Simulation summary

[rVV10] TaWAs2 in Amm2, orthorhombic (remark: doubtful: it includes the strain energy of another functional's geometry): energy of mixing from WAs and TaAs in the Cmcm structure = 6.597 meV/atom